Computed values

Crystal & Space group & Case & Functional & Remark & Result \\
\hline
monoclinic Sc6Sb3AsSe2 & #12 & (0 1 0) surface plane, film 5.9 angstroms in thickness & HSE06 hybrid DFT & - & calculated band gap 0.00 eV \\
AgAu5Ge2 & Amm2 & - & r2SCAN meta-GGA & doubtful: it includes the strain energy of another functional's geometry & formation energy 0.13 eV atom⁻¹ \\
RhPt8Al2 & C2/m & (001) surface, 11.8 Å film & r2SCAN meta-GGA & - & E_vac − E_F 4.81 eV \\
tetragonal BeGeAs2 & #122 & (1 1 0) surface plane, film 15.3 angstroms in thickness & HSE06 hybrid DFT & - & average nearest-neighbor distance ⟨d_NN⟩ 2.282 Å; separation of the film's two opposite outermost atomic planes 13.79 Å; smallest interatomic separation 2.197 Å \\